Computed values

- α-silver antimony sulfide in C2/c: DFT-r2SCAN ε_inf 8.27, ionic contribution to the dielectric constant 6.48, index of refraction (n) 2.88, birefringence 0.328, normal-incidence reflectivity from ε∞ 0.234, electronic polarizability volume 16.4 Å³ per formula unit [experimental value: size of the birefringence 0.45 (miargyrite, at 589 nm)]